compound, space group, method, remark, result
AgCa2GaSe4, I-42m, PBEsol, -, C44 -2.71 GPa
MgCo2Al3, "P4/mmm, #123", MACE-MPA-0 (machine-learned potential), -, C44 53.97 GPa; Voigt-Reuss-Hill Poisson ratio ν_VRH 0.264
W2Al, I4/mcm, PET-OMat-S (machine-learned potential), -, C44 114.4 GPa; Voigt-Reuss-Hill Poisson ratio ν_VRH 0.316; isotropic aggregate V_P 4.932 km/s; shear sound speed (polycrystalline) 2.556 km/s; Debye temperature Θ_D from the average sound velocity 341.1 K
CaLaAuCu, F-43m, LDA, -, C44 27.25 GPa; Voigt-Reuss-Hill Poisson ratio ν_VRH 0.340; isotropic aggregate V_P 3.569 km/s; shear sound speed (polycrystalline) 1.757 km/s; Debye temperature Θ_D from the average sound velocity 207.8 K
V2B, I4/mcm, PET-OMat-S (machine-learned potential), -, C44 187.2 GPa; maximum zone-centre vibrational frequency of the computational cell 586.1 cm-1; Voigt-Reuss-Hill Poisson ratio ν_VRH 0.236; isotropic aggregate V_P 8.409 km/s; shear sound speed (polycrystalline) 4.942 km/s; Debye temperature Θ_D from the average sound velocity 741.8 K
MgZn4, "I4/m, #87", MACE-MPA-0 (machine-learned potential), -, C44 10.38 GPa; Voigt-Reuss-Hill Poisson ratio ν_VRH 0.393; isotropic aggregate V_P 3.472 km/s; shear sound speed (polycrystalline) 1.456 km/s; Debye temperature Θ_D from the average sound velocity 194.1 K
Ga5Al2NAs6, "R3m, #160", PBEsol, -, C44 34.06 GPa; Voigt-Reuss-Hill Poisson ratio ν_VRH 0.322; Vickers hardness (empirical model) 4.551 GPa; isotropic aggregate V_P 4.850 km/s; shear sound speed (polycrystalline) 2.487 km/s; Debye temperature Θ_D from the average sound velocity 300.2 K
LuYInGa, "P4mm, #99", MACE-MPA-0 (machine-learned potential), doubtful: it relaxed to a cell whose proportions differ from the given one's by over 8%, C44 32.56 GPa; Voigt-Reuss-Hill Poisson ratio ν_VRH 0.353; isotropic aggregate V_P 3.373 km/s; shear sound speed (polycrystalline) 1.608 km/s; Debye temperature Θ_D from the average sound velocity 185.9 K
ZnHg3SeTe3, "R3m, #160", PBEsol, -, C44 13.63 GPa; Voigt-Reuss-Hill Poisson ratio ν_VRH 0.349; isotropic aggregate V_P 2.968 km/s; shear sound speed (polycrystalline) 1.430 km/s; Debye temperature Θ_D from the average sound velocity 151.7 K
InGa4Al3Sb8, R3m, PET-OMat-S (machine-learned potential), -, C44 23.89 GPa; Voigt-Reuss-Hill Poisson ratio ν_VRH 0.248; Vickers hardness (empirical model) 4.025 GPa; isotropic aggregate V_P 4.043 km/s; shear sound speed (polycrystalline) 2.340 km/s; Debye temperature Θ_D from the average sound velocity 246.4 K
Co3CuAl4, P4/mmm, SevenNet-0 (machine-learned potential), -, C44 64.39 GPa; Voigt-Reuss-Hill Poisson ratio ν_VRH 0.355; isotropic aggregate V_P 6.041 km/s; shear sound speed (polycrystalline) 2.862 km/s; Debye temperature Θ_D from the average sound velocity 417.0 K
ScCo3B, "Pm-3m, #221", PBEsol, -, C44 82.00 GPa; highest spin moment of any atom 0.418 μ_B; Voigt-Reuss-Hill Poisson ratio ν_VRH 0.270; isotropic aggregate V_P 7.095 km/s; shear sound speed (polycrystalline) 3.983 km/s; Debye temperature Θ_D from the average sound velocity 592.4 K
Li2NaAuO, "P4/mmm, #123", SevenNet-l3i5+D3(BJ) (machine-learned potential), -, C44 20.26 GPa; Voigt-Reuss-Hill Poisson ratio ν_VRH 0.247; isotropic aggregate V_P 3.702 km/s; shear sound speed (polycrystalline) 2.146 km/s; Debye temperature Θ_D from the average sound velocity 292.0 K
Ti6AgGa, "P-6m2, #187", PET-OMat-S (machine-learned potential), -, C44 51.34 GPa; Voigt-Reuss-Hill Poisson ratio ν_VRH 0.300; isotropic aggregate V_P 5.542 km/s; shear sound speed (polycrystalline) 2.961 km/s; Debye temperature Θ_D from the average sound velocity 384.3 K
MgAuCuGa, F-43m, PBEsol, -, C44 46.67 GPa; Voigt-Reuss-Hill Poisson ratio ν_VRH 0.427
LaCuAl2Ga, "I4mm, #107", MACE-MPA-0 (machine-learned potential), -, C44 66.29 GPa; Voigt-Reuss-Hill Poisson ratio ν_VRH 0.224; isotropic aggregate V_P 5.099 km/s; shear sound speed (polycrystalline) 3.042 km/s; Debye temperature Θ_D from the average sound velocity 372.1 K
RuCo2NiSi8, "P4/mmm, #123", PET-OMat-S (machine-learned potential), -, C44 70.58 GPa; Voigt-Reuss-Hill Poisson ratio ν_VRH 0.346; isotropic aggregate V_P 6.801 km/s; shear sound speed (polycrystalline) 3.300 km/s; Debye temperature Θ_D from the average sound velocity 462.3 K
ZrSn2O6, "P-31m, #162", PET-MAD-S 1.6 (machine-learned potential), -, C44 133.0 GPa; Voigt-Reuss-Hill Poisson ratio ν_VRH 0.284; isotropic aggregate V_P 7.171 km/s; shear sound speed (polycrystalline) 3.941 km/s; Debye temperature Θ_D from the average sound velocity 567.4 K
Pt5Cd, "P4/mmm, #123", MACE-MPA-0 (machine-learned potential), -, C44 74.53 GPa; Voigt-Reuss-Hill Poisson ratio ν_VRH 0.377; isotropic aggregate V_P 3.908 km/s; shear sound speed (polycrystalline) 1.738 km/s; Debye temperature Θ_D from the average sound velocity 230.7 K
KSnAs, "P3m1, #156", PET-MAD-S 1.6 (machine-learned potential), -, C44 15.64 GPa; Voigt-Reuss-Hill Poisson ratio ν_VRH 0.262; isotropic aggregate V_P 3.496 km/s; shear sound speed (polycrystalline) 1.985 km/s; Debye temperature Θ_D from the average sound velocity 208.0 K
CaYSb, P4/nmm, PET-OMat-S (machine-learned potential), -, C44 27.01 GPa; Voigt-Reuss-Hill Poisson ratio ν_VRH 0.248; isotropic aggregate V_P 4.172 km/s; shear sound speed (polycrystalline) 2.414 km/s; Debye temperature Θ_D from the average sound velocity 255.5 K
Ti7TaC4, R3m, MACE-MPA-0 (machine-learned potential), -, C44 51.52 GPa; Voigt-Reuss-Hill Poisson ratio ν_VRH 0.326; isotropic aggregate V_P 6.287 km/s; shear sound speed (polycrystalline) 3.193 km/s; Debye temperature Θ_D from the average sound velocity 449.1 K
Cs3ClBr2, "P-3m1, #164", MACE-MPA-0 (machine-learned potential), -, C44 7.03 GPa; Voigt-Reuss-Hill Poisson ratio ν_VRH 0.312; isotropic aggregate V_P 2.261 km/s; shear sound speed (polycrystalline) 1.183 km/s; Debye temperature Θ_D from the average sound velocity 108.8 K
HfCuSn, "F-43m, #216", LDA, -, C44 59.60 GPa; Voigt-Reuss-Hill Poisson ratio ν_VRH 0.298; isotropic aggregate V_P 4.556 km/s; shear sound speed (polycrystalline) 2.444 km/s; Debye temperature Θ_D from the average sound velocity 307.4 K
NbRuMo2, "P4/mmm, #123", PET-OMAD-S (machine-learned potential), -, C44 77.23 GPa; Voigt-Reuss-Hill Poisson ratio ν_VRH 0.358; isotropic aggregate V_P 5.782 km/s; shear sound speed (polycrystalline) 2.716 km/s; Debye temperature Θ_D from the average sound velocity 366.1 K
Ca4Ag, I4/m, PET-OMAD-S (machine-learned potential), -, C44 11.61 GPa; Voigt-Reuss-Hill Poisson ratio ν_VRH 0.271; isotropic aggregate V_P 3.867 km/s; shear sound speed (polycrystalline) 2.168 km/s; Debye temperature Θ_D from the average sound velocity 222.0 K
Mn4Fe3Ni, "P4/mmm, #123", MACE-MPA-0 (machine-learned potential), -, C44 137.2 GPa; Voigt-Reuss-Hill Poisson ratio ν_VRH 0.241; isotropic aggregate V_P 5.308 km/s; shear sound speed (polycrystalline) 3.099 km/s; Debye temperature Θ_D from the average sound velocity 451.7 K
Sc2SeS, "P63/mmc, #194", MACE-MPA-0 (machine-learned potential), -, C44 60.45 GPa; Voigt-Reuss-Hill Poisson ratio ν_VRH 0.252; isotropic aggregate V_P 5.835 km/s; shear sound speed (polycrystalline) 3.361 km/s; Debye temperature Θ_D from the average sound velocity 414.7 K
PbZnS2, "R-3m, #166", PBEsol, -, C44 31.47 GPa; Voigt-Reuss-Hill Poisson ratio ν_VRH 0.360; isotropic aggregate V_P 3.959 km/s; shear sound speed (polycrystalline) 1.851 km/s; Debye temperature Θ_D from the average sound velocity 227.3 K
MgSnCl6, "R-3, #148", SevenNet-l3i5 (machine-learned potential), -, C44 21.20 GPa; Voigt-Reuss-Hill Poisson ratio ν_VRH 0.232; isotropic aggregate V_P 4.035 km/s; shear sound speed (polycrystalline) 2.383 km/s; Debye temperature Θ_D from the average sound velocity 270.6 K
CdHg3Se3Te, "R3m, #160", PET-MAD-S 1.6 (machine-learned potential), -, C44 10.95 GPa; Voigt-Reuss-Hill Poisson ratio ν_VRH 0.376; isotropic aggregate V_P 2.876 km/s; shear sound speed (polycrystalline) 1.281 km/s; Debye temperature Θ_D from the average sound velocity 137.0 K
Mo2Co3Cu, P-6m2, EAM (force field), -, C44 34.70 GPa; Voigt-Reuss-Hill Poisson ratio ν_VRH 0.445; isotropic aggregate V_P 4.111 km/s; shear sound speed (polycrystalline) 1.299 km/s; Debye temperature Θ_D from the average sound velocity 186.1 K